At the DFT-r2SCAN level, Ag1 Sr2 Tl1 (P2<sub>1</sub>/m, monoclinic) shows an elastic Debye temperature of 109.6 K.

According to PET-MAD-S 1.6 (machine-learned potential), TaC (P63/mmc) (started as NiAs type) has an elastic Debye temperature of 534.3 K. Experiment gives TaC (phase not stated) a Debye temperature of 489 K (powder, 7 to 273 K, bulk particles about 300 nm in size, X-ray diffraction).

At the DFT-r2SCAN level, Cl1 H1 Rb2 (P4/mmm, tetragonal) shows an elastic Debye temperature of 185.4 K.

According to PET-OMAD-S (machine-learned potential), YBiS (P4/nmm) has an elastic Debye temperature of 246.2 K.

According to DFT-HSE06, Au3 Cu2 Sb1 (Cmmm, orthorhombic) has an elastic Debye temperature of 162.0 K.

According to DFT-PBEsol, N1 Ni1 Zn1 (P4/mmm, tetragonal) (same cell size and shape as MgNiN) has an elastic Debye temperature of 316.5 K.

At the DFT-r2SCAN level, Ba3In2O5Se (P4/mmm) shows an elastic Debye temperature of 304.5 K.

At the DFT-r2SCAN level, As4 Ca3 Cd2 (C2/m, monoclinic) shows an elastic Debye temperature of 272.3 K.

At the HISS level, Al1 Cu1 Ta1 (Imma, orthorhombic) shows an elastic Debye temperature of 463.2 K.

At the DFT-PBEsol level, MoCu2 (I4/mmm) shows an elastic Debye temperature of 385.8 K.

At the MACE-MPA-0 (machine-learned potential) level, Ag2 V1 (Cmcm, orthorhombic) shows an elastic Debye temperature of 257.2 K.

At the DFT-r2SCAN level, PtPdAgGa (P4mm) shows an elastic Debye temperature of 267.4 K.

According to DFT-PBEsol, Ru2 W1 Zn1 (P4/mmm, tetragonal) has an elastic Debye temperature of 366.5 K.

According to DFT-PBEsol, Cd2 Ga1 Li1 Te4 (I-4, tetragonal) has an elastic Debye temperature of 168.3 K.

According to DFT-r2SCAN, Hf1 Mo5 (Cmmm, orthorhombic) (same cell size and shape as TiMo<sub>5</sub>) has an elastic Debye temperature of 425.5 K.

At the DFT-PBEsol level, Pt3AgCu2Al2 (Pmmm) shows an elastic Debye temperature of 338.6 K.

At the DFT-PBEsol level, Pd2Rh2Cu (Cmcm) shows an elastic Debye temperature of 383.6 K.

At the DFT-PBEsol level, Al1 Cl4 Hg2 Tl1 (Cm, monoclinic) shows an elastic Debye temperature of 83.17 K.

According to DFT-HSE06, Au3Pd (I4/mmm) has an elastic Debye temperature of 176.9 K.

At the DFT-PBEsol level, Al3 Co1 Cu2 Li1 Sc1 Ti1 (Pm, monoclinic) shows an elastic Debye temperature of 452.4 K.

According to DFT-r2SCAN, As2 K2 Pb1 (Ibam, orthorhombic) has an elastic Debye temperature of 126.5 K.

At the DFT-r2SCAN level, Al1 Cu3 In2 Rh6 (C2/m, monoclinic) shows an elastic Debye temperature of 352.1 K.

According to DFT-r2SCAN, Ni1 Pt4 Ru1 Si4 (Amm2, orthorhombic) (same cell size and shape as RuPt<sub>4</sub>NiGe<sub>4</sub>) has an elastic Debye temperature of 292.9 K.

According to DFT-HSE06, Ra1 S1 Sr1 Te1 (R3m, rhombohedral) has an elastic Debye temperature of 199.0 K.

According to DFT-PBEsol, Al8 Ir1 Pt4 Rh1 (P2/m, monoclinic) has an elastic Debye temperature of 405.4 K.

According to DFT-r2SCAN, Br2 I2 Rb2 Sn1 (I4/mmm, tetragonal) has an elastic Debye temperature of 120.7 K.

At the MACE-MPA-0 (machine-learned potential) level, O6 Ta1 Ti2 (P-31m, trigonal) (ordering with P-31m symmetry, 33% of pairs unlike) shows an elastic Debye temperature of 456.3 K.

According to DFT-r2SCAN, Ir1 K1 S2 (P6<sub>3</sub>/mmc, hexagonal) has an elastic Debye temperature of 320.6 K.

According to DFT-r2SCAN, Cu2 Ga1 In1 Se2 Te2 (C2, monoclinic) has an elastic Debye temperature of 235.6 K.

At the DFT-PBEsol level, Ba4 Hf3 O11 Ti1 (P4mm, tetragonal) shows an elastic Debye temperature of 452.7 K.

At the DFT-PBEsol level, Mo3CAs (Cmcm) shows an elastic Debye temperature of 416.6 K.

According to DFT-r2SCAN, Au4AgGa (Cmmm) (on the lattice of Au4CuGa) has an elastic Debye temperature of 158.3 K.